wurtzite GaN (space group P63mc), complex formed by a Fe substitutional on Ga and a Li substitutional on Ga, q = -1, S = 3, approx. Cs point group by r2SCAN on HSE06 geometries (remark: a state with opposed spins is lower; not HSE06's ground state) => net unpaired spin on all iron atoms combined 3.97 electrons, net unpaired spin on all gallium atoms combined 0.11 electrons, net unpaired spin on all lithium atoms combined 0.03 electrons, net unpaired spin on all nitrogen atoms combined 1.89 electrons
MgO (space group Fm-3m), Fe substitutional on Mg, charge 0, S = 2, approximately C2h symmetry by PBEsol on HSE06 geometries => net unpaired spin on all iron atoms combined 3.53 electrons, net unpaired spin on all magnesium atoms combined 0.03 electrons, net unpaired spin on all oxygen atoms combined 0.44 electrons